First-principles data

According to DFT-r2SCAN, GaTa2C MAX phase (+2.4% biaxial strain in the (0001) plane) has a volume of 14.5 Å³ per atom. According to CHGNet 0.3.0 (machine-learned potential), molybdenum digermanide (MoGe2) (space group P6_222, #180) has a lowest optical phonon at the zone centre (negative if imaginary) of 40.75 cm⁻¹.